Relaxed structures from a DFT study of Mg on Si's site at the C core of the Lomer edge dislocation in SiC (F-43m)

They can include metastable forms and reference structures, such as a clean host or a free molecule. Learned potentials proposed many of the starting structures, and made any amorphous part.

The defect in the dipole's cell (C280MgSi279, charge -2), relaxed in r2SCAN:
560
Lattice="15.3561 -15.482 -1.5404 15.3562 15.482 1.5401 0 0 12.3218" pbc="T T T"
C 23.544 -3.817 -0.127
Si 15.325 -13.814 0
C 16.98 -12.72 0
C 13.932 -12.641 0
Si 15.754 -9.394 0
Si 18.834 -9.44 0
Si 12.74 -9.322 0
Si 9.729 -9.214 0
C 20.432 -8.358 0
C 14.278 -8.265 0
C 17.317 -8.303 0
C 8.188 -8.198 0
C 11.27 -8.21 0
Si 6.649 -5.165 0
Si 9.726 -5.165 0
Si 12.735 -5.074 0
Si 15.734 -4.989 0
Si 18.833 -4.942 0.002
Si 22.001 -4.877 -0.014
Si 25.087 -4.877 -0.014
C 8.188 -4.18 0
C 5.18 -4.061 0
C 11.195 -4.061 0
C 14.16 -3.907 0
C 17.209 -3.86 0.001
C 20.336 -3.789 0.003
C 26.752 -3.789 0.003
Si 7.039 -1.042 0
Si 9.336 -1.042 0
Si 4.183 -0.677 0.001
Si 12.192 -0.676 0
Si 1.136 -0.579 0.001
Si 15.24 -0.579 0.001
Si 18.338 -0.507 0.002
Si 28.749 -0.507 0.002
Si 21.498 -0.355 0.017
Si 25.589 -0.355 0.017
C 15.088 -14.896 1.541
Si 14.082 -11.56 1.542
Si 17.131 -11.628 1.541
C 18.764 -10.561 1.541
C 15.671 -10.485 1.541
C 12.68 -10.374 1.541
Si 8.188 -7.188 1.54
Si 11.273 -7.191 1.54
Si 14.29 -7.197 1.54
Si 17.333 -7.189 1.54
Si 20.448 -7.196 1.54
Si 23.544 -7.201 1.54
C 6.641 -6.179 1.54
C 9.734 -6.179 1.54
C 12.777 -6.121 1.54
C 15.787 -6.083 1.54
C 18.869 -6.075 1.54
C 21.99 -6.045 1.54
Si 8.188 -3.178 1.54
Si 5.254 -3.019 1.54
Si 11.121 -3.019 1.54
Si 14.031 -2.821 1.54
Si 17.075 -2.753 1.54
Si 20.228 -2.634 1.54
Si 26.86 -2.634 1.54
Mg 23.544 -2.423 1.541
C 6.774 -2.052 1.54
C 9.601 -2.051 1.54
C 3.94 -1.759 1.54
C 12.435 -1.758 1.54
C 15.441 -1.666 1.54
C 18.503 -1.602 1.54
C 28.584 -1.602 1.54
C 21.55 -1.363 1.54
C 25.537 -1.363 1.54
Si 6.24 1.436 1.541
Si 10.135 1.436 1.54
Si 3.056 1.601 1.541
Si 13.319 1.601 1.54
Si 16.406 1.668 1.54
Si 19.421 1.766 1.54
Si 27.667 1.767 1.54
Si 22.255 2.075 1.54
Si 24.833 2.075 1.54
C 8.188 2.406 1.541
C 4.786 2.655 1.541
C 11.589 2.655 1.541
C 14.752 2.762 1.541
C 17.8 2.841 1.54
C 20.698 3.047 1.54
C 26.39 3.047 1.54
C 23.544 3.319 1.54
Si 6.625 5.948 1.54
Si 9.751 5.948 1.54
Si 12.897 6.042 1.541
Si 15.978 6.088 1.541
Si 18.992 6.159 1.54
Si 22.002 6.268 1.54
C 8.188 7.103 1.539
C 11.299 7.124 1.54
C 14.415 7.178 1.541
C 17.454 7.217 1.54
C 20.461 7.272 1.54
Si 18.997 10.408 1.54
Si 12.899 10.54 1.542
Si 15.998 10.493 1.54
C 14.523 11.622 1.541
C 17.572 11.574 1.54
Si 15.322 -13.815 3.081
C 16.977 -12.721 3.081
C 13.93 -12.64 3.086
Si 15.753 -9.394 3.081
Si 18.834 -9.44 3.08
Si 12.739 -9.322 3.081
Si 9.729 -9.213 3.081
C 20.432 -8.358 3.081
C 14.278 -8.265 3.081
C 17.317 -8.303 3.081
C 8.188 -8.197 3.081
C 11.27 -8.21 3.081
Si 6.649 -5.165 3.081
Si 9.726 -5.165 3.081
Si 12.735 -5.074 3.081
Si 15.734 -4.988 3.081
Si 18.833 -4.942 3.079
Si 22.001 -4.877 3.094
Si 25.087 -4.877 3.094
C 8.188 -4.18 3.081
C 5.18 -4.061 3.081
C 11.195 -4.061 3.08
C 14.16 -3.907 3.08
C 17.209 -3.86 3.08
C 20.336 -3.789 3.078
C 26.751 -3.789 3.078
Si 7.039 -1.042 3.081
Si 9.336 -1.042 3.081
Si 4.183 -0.676 3.081
Si 12.192 -0.676 3.08
Si 1.136 -0.579 3.08
Si 15.24 -0.579 3.08
Si 18.338 -0.507 3.078
Si 28.749 -0.506 3.078
Si 21.498 -0.355 3.064
Si 25.589 -0.355 3.063
C 5.903 0.376 3.081
C 10.472 0.376 3.081
C 2.81 0.518 3.081
C 13.565 0.518 3.081
C 16.644 0.586 3.081
C 19.719 0.707 3.096
C 27.369 0.707 3.096
C 22.717 1.064 3.081
C 24.371 1.064 3.081
Si 8.188 3.58 3.081
Si 4.912 3.763 3.081
Si 11.463 3.763 3.081
Si 14.601 3.854 3.081
Si 17.649 3.922 3.082
Si 20.608 4.094 3.081
Si 26.48 4.094 3.081
Si 23.544 4.279 3.081
C 6.598 4.78 3.081
C 9.777 4.78 3.081
C 12.967 4.921 3.081
C 16.06 4.997 3.081
C 19.052 5.107 3.081
C 22.013 5.267 3.081
C 25.074 5.267 3.081
Si 11.284 8.286 3.081
Si 14.399 8.293 3.081
Si 17.442 8.285 3.081
Si 20.458 8.291 3.08
C 9.742 9.437 3.081
C 12.863 9.406 3.081
C 15.944 9.398 3.081
C 18.955 9.361 3.081
Si 14.657 12.729 3.081
Si 17.701 12.661 3.081
C 16.291 13.816 3.081
C 23.544 -3.818 3.208
C 15.073 -14.902 4.62
Si 14.081 -11.56 4.623
Si 17.128 -11.629 4.621
C 18.763 -10.562 4.621
C 15.67 -10.485 4.622
C 12.679 -10.374 4.622
Si 8.188 -7.187 4.621
Si 11.273 -7.19 4.621
Si 14.289 -7.197 4.621
Si 17.331 -7.19 4.62
Si 20.439 -7.209 4.626
Si 23.544 -7.21 4.625
C 6.641 -6.179 4.621
C 9.734 -6.179 4.621
C 12.777 -6.12 4.621
C 15.787 -6.083 4.621
C 18.867 -6.077 4.621
C 21.973 -6.064 4.632
Si 8.188 -3.177 4.621
Si 5.251 -3.018 4.621
Si 11.124 -3.018 4.621
Si 14.04 -2.821 4.62
Si 17.097 -2.757 4.618
Si 20.261 -2.668 4.611
Si 26.827 -2.668 4.611
Si 23.544 -2.596 4.599
C 6.772 -2.052 4.621
C 9.603 -2.051 4.621
C 3.933 -1.759 4.621
C 12.442 -1.759 4.62
C 15.458 -1.668 4.62
C 18.55 -1.607 4.619
C 28.538 -1.607 4.619
C 21.756 -1.479 4.612
C 25.332 -1.479 4.612
Si 6.239 1.436 4.621
Si 10.136 1.436 4.621
Si 3.054 1.6 4.621
Si 13.322 1.6 4.621
Si 16.41 1.667 4.621
Si 19.422 1.768 4.624
Si 27.666 1.768 4.624
Si 22.254 2.076 4.616
Si 24.834 2.076 4.616
C 8.188 2.406 4.621
C 4.785 2.655 4.621
C 11.59 2.655 4.621
C 14.754 2.761 4.622
C 17.802 2.842 4.626
C 20.699 3.049 4.623
C 26.389 3.049 4.623
C 23.544 3.318 4.622
Si 6.625 5.948 4.621
Si 9.751 5.948 4.621
Si 12.898 6.042 4.621
Si 15.978 6.088 4.621
Si 18.992 6.16 4.621
Si 22.002 6.269 4.621
C 8.188 7.103 4.622
C 11.3 7.124 4.621
C 14.415 7.178 4.621
C 17.454 7.217 4.621
C 20.461 7.272 4.621
Si 18.997 10.408 4.621
Si 12.899 10.54 4.619
Si 15.998 10.493 4.621
C 14.523 11.622 4.62
C 17.572 11.574 4.621
Si 15.315 -13.819 6.161
C 16.972 -12.724 6.161
C 13.921 -12.648 6.161
Si 15.753 -9.394 6.161
Si 18.83 -9.444 6.163
Si 12.739 -9.321 6.161
Si 9.729 -9.212 6.161
C 20.428 -8.365 6.165
C 14.277 -8.264 6.161
C 17.316 -8.304 6.161
C 8.188 -8.196 6.161
C 11.27 -8.209 6.161
Si 6.649 -5.165 6.161
Si 9.726 -5.165 6.161
Si 12.736 -5.073 6.161
Si 15.735 -4.988 6.161
Si 18.828 -4.948 6.159
Si 21.972 -4.888 6.158
Si 25.116 -4.888 6.158
C 8.188 -4.179 6.161
C 5.179 -4.061 6.161
C 11.196 -4.061 6.161
C 14.163 -3.907 6.161
C 17.214 -3.86 6.161
C 20.34 -3.793 6.16
C 26.748 -3.793 6.16
C 23.544 -3.696 6.183
Si 7.038 -1.042 6.161
Si 9.337 -1.042 6.161
Si 4.178 -0.677 6.161
Si 12.197 -0.677 6.161
Si 1.125 -0.582 6.16
Si 15.25 -0.582 6.16
Si 18.357 -0.516 6.159
Si 28.731 -0.516 6.158
Si 21.555 -0.377 6.151
Si 25.533 -0.377 6.151
C 5.9 0.375 6.161
C 10.475 0.375 6.161
C 2.803 0.516 6.161
C 13.572 0.516 6.161
C 16.659 0.58 6.161
C 19.754 0.68 6.161
C 27.334 0.68 6.161
C 22.724 1.065 6.16
C 24.364 1.065 6.16
Si 8.188 3.578 6.161
Si 4.911 3.762 6.161
Si 11.465 3.762 6.161
Si 14.603 3.853 6.162
Si 17.651 3.922 6.163
Si 20.609 4.096 6.161
Si 26.479 4.096 6.161
Si 23.544 4.279 6.161
C 6.597 4.779 6.162
C 9.778 4.779 6.162
C 12.969 4.92 6.161
C 16.061 4.997 6.163
C 19.053 5.108 6.162
C 22.014 5.267 6.162
C 25.074 5.268 6.162
Si 11.293 8.273 6.167
Si 14.401 8.292 6.161
Si 17.442 8.285 6.161
Si 20.459 8.292 6.161
C 9.758 9.418 6.173
C 12.865 9.405 6.161
C 15.945 9.399 6.161
C 18.955 9.362 6.161
Si 14.634 12.725 6.158
Si 17.691 12.66 6.16
C 16.273 13.814 6.16
C 15.073 -14.902 7.701
Si 14.08 -11.56 7.699
Si 17.127 -11.631 7.701
C 18.76 -10.566 7.701
C 15.669 -10.486 7.7
C 12.679 -10.374 7.7
Si 8.188 -7.187 7.702
Si 11.273 -7.19 7.701
Si 14.29 -7.196 7.701
Si 17.33 -7.191 7.701
Si 20.438 -7.208 7.701
Si 23.544 -7.212 7.701
C 6.641 -6.178 7.702
C 9.734 -6.178 7.701
C 12.778 -6.12 7.701
C 15.788 -6.082 7.701
C 18.868 -6.077 7.701
C 21.987 -6.046 7.701
Si 8.188 -3.177 7.701
Si 5.25 -3.018 7.702
Si 11.125 -3.018 7.701
Si 14.042 -2.821 7.701
Si 17.101 -2.758 7.701
Si 20.263 -2.671 7.701
Si 26.825 -2.671 7.701
Si 23.544 -2.551 7.701
C 6.772 -2.051 7.701
C 9.603 -2.051 7.701
C 3.931 -1.76 7.701
C 12.444 -1.759 7.701
C 15.463 -1.669 7.701
C 18.558 -1.61 7.701
C 28.53 -1.61 7.701
C 21.77 -1.481 7.701
C 25.317 -1.481 7.701
Si 6.237 1.435 7.701
Si 10.138 1.435 7.701
Si 3.05 1.598 7.701
Si 13.326 1.598 7.701
Si 16.416 1.663 7.701
Si 19.437 1.756 7.701
Si 27.651 1.756 7.701
Si 22.255 2.076 7.701
Si 24.833 2.076 7.701
C 8.188 2.405 7.701
C 4.782 2.653 7.701
C 11.593 2.653 7.701
C 14.759 2.758 7.701
C 17.811 2.834 7.701
C 20.701 3.047 7.701
C 26.387 3.047 7.701
C 23.544 3.317 7.701
Si 6.623 5.943 7.703
Si 9.752 5.943 7.703
Si 12.901 6.037 7.703
Si 15.979 6.088 7.701
Si 18.993 6.161 7.701
Si 22.003 6.27 7.701
C 8.188 7.099 7.704
C 11.304 7.117 7.705
C 14.415 7.178 7.702
C 17.454 7.217 7.702
C 20.461 7.273 7.702
Si 18.995 10.409 7.701
Si 12.904 10.534 7.699
Si 15.996 10.494 7.701
C 14.517 11.622 7.701
C 17.568 11.575 7.701
Si 15.322 -13.815 9.241
C 16.976 -12.722 9.241
C 13.93 -12.64 9.236
Si 15.752 -9.395 9.241
Si 18.831 -9.445 9.239
Si 12.739 -9.322 9.241
Si 9.729 -9.213 9.241
C 20.428 -8.365 9.238
C 14.277 -8.265 9.241
C 17.316 -8.305 9.241
C 8.188 -8.197 9.241
C 11.27 -8.21 9.241
Si 6.649 -5.165 9.242
Si 9.726 -5.165 9.242
Si 12.736 -5.073 9.242
Si 15.735 -4.988 9.242
Si 18.828 -4.948 9.243
Si 21.972 -4.888 9.244
Si 25.116 -4.888 9.244
C 8.188 -4.179 9.242
C 5.179 -4.061 9.242
C 11.196 -4.061 9.242
C 14.163 -3.907 9.242
C 17.214 -3.86 9.242
C 20.34 -3.793 9.242
C 26.748 -3.793 9.242
C 23.544 -3.696 9.219
Si 7.038 -1.042 9.242
Si 9.337 -1.041 9.241
Si 4.178 -0.677 9.242
Si 12.197 -0.677 9.242
Si 1.125 -0.582 9.242
Si 15.25 -0.582 9.242
Si 18.357 -0.516 9.244
Si 28.731 -0.516 9.244
C 5.9 0.375 9.242
C 10.475 0.375 9.242
C 2.803 0.516 9.242
C 13.572 0.516 9.242
C 16.659 0.58 9.242
C 19.754 0.679 9.241
C 27.334 0.68 9.241
C 22.724 1.065 9.242
C 24.364 1.065 9.243
Si 8.188 3.576 9.241
Si 4.909 3.76 9.241
Si 11.466 3.76 9.241
Si 14.605 3.851 9.241
Si 17.652 3.922 9.239
Si 20.609 4.095 9.241
Si 26.479 4.096 9.241
Si 23.544 4.279 9.242
C 6.597 4.775 9.241
C 9.779 4.776 9.241
C 12.972 4.916 9.241
C 16.062 4.996 9.24
C 19.053 5.108 9.241
C 22.014 5.267 9.241
C 25.074 5.267 9.241
Si 11.293 8.274 9.242
Si 14.401 8.29 9.242
Si 17.442 8.285 9.242
Si 20.458 8.292 9.242
C 9.745 9.436 9.241
C 12.863 9.405 9.242
C 15.943 9.399 9.242
C 18.954 9.362 9.242
Si 14.631 12.724 9.241
Si 17.689 12.66 9.242
C 16.269 13.813 9.242
Si 21.555 -0.377 9.251
Si 25.533 -0.377 9.251
C 15.087 -14.896 10.781
Si 14.082 -11.56 10.781
Si 17.13 -11.629 10.782
C 18.764 -10.561 10.782
C 15.671 -10.485 10.781
C 12.68 -10.374 10.781
Si 8.188 -7.188 10.782
Si 11.273 -7.191 10.782
Si 14.289 -7.197 10.781
Si 17.331 -7.19 10.782
Si 20.439 -7.21 10.776
Si 23.544 -7.21 10.777
C 6.641 -6.179 10.782
C 9.734 -6.179 10.782
C 12.777 -6.12 10.781
C 15.787 -6.083 10.781
C 18.866 -6.077 10.782
C 21.973 -6.065 10.77
Si 8.188 -3.177 10.782
Si 5.251 -3.018 10.782
Si 11.124 -3.018 10.782
Si 14.04 -2.821 10.782
Si 17.097 -2.757 10.784
Si 20.261 -2.668 10.792
Si 26.827 -2.668 10.792
Si 23.544 -2.596 10.804
C 6.772 -2.051 10.782
C 9.603 -2.051 10.782
C 3.933 -1.759 10.782
C 12.442 -1.759 10.782
C 15.458 -1.668 10.783
C 18.55 -1.607 10.784
C 28.538 -1.607 10.784
C 21.756 -1.479 10.79
C 25.332 -1.479 10.79
Si 6.239 1.435 10.782
Si 10.137 1.435 10.782
Si 3.053 1.6 10.782
Si 13.322 1.6 10.782
Si 16.41 1.667 10.781
Si 19.422 1.768 10.778
Si 27.666 1.768 10.778
Si 22.254 2.076 10.786
Si 24.834 2.076 10.786
C 8.188 2.405 10.782
C 4.784 2.654 10.782
C 11.591 2.654 10.782
C 14.755 2.76 10.781
C 17.802 2.842 10.777
C 20.699 3.048 10.779
C 26.389 3.049 10.779
C 23.544 3.318 10.78
Si 6.623 5.943 10.78
Si 9.752 5.943 10.78
Si 12.901 6.037 10.78
Si 15.979 6.087 10.781
Si 18.992 6.16 10.781
Si 22.003 6.269 10.782
C 8.188 7.099 10.779
C 11.304 7.117 10.778
C 14.416 7.177 10.781
C 17.454 7.217 10.781
C 20.461 7.272 10.781
Si 18.995 10.408 10.782
Si 12.904 10.534 10.784
Si 15.996 10.493 10.782
C 14.517 11.622 10.782
C 17.568 11.575 10.782
C 5.903 0.376 12.322
C 10.472 0.376 12.322
C 2.81 0.517 12.322
C 13.566 0.518 12.322
C 16.644 0.585 12.321
C 19.719 0.707 12.307
C 27.369 0.707 12.307
C 22.717 1.064 12.321
C 24.371 1.064 12.321
Si 8.188 3.578 12.322
Si 4.912 3.762 12.322
Si 11.464 3.762 12.322
Si 14.602 3.853 12.322
Si 17.65 3.922 12.321
Si 20.608 4.094 12.322
Si 26.48 4.094 12.322
Si 23.544 4.279 12.322
C 6.598 4.779 12.322
C 9.778 4.779 12.322
C 12.968 4.92 12.322
C 16.06 4.997 12.321
C 19.052 5.107 12.322
C 22.013 5.266 12.321
C 25.074 5.267 12.321
Si 11.293 8.272 12.316
Si 14.401 8.291 12.322
Si 17.442 8.285 12.322
Si 20.459 8.291 12.322
C 9.759 9.417 12.31
C 12.865 9.404 12.322
C 15.945 9.398 12.322
C 18.955 9.361 12.322
Si 14.634 12.725 12.325
Si 17.691 12.66 12.323
C 16.273 13.814 12.323
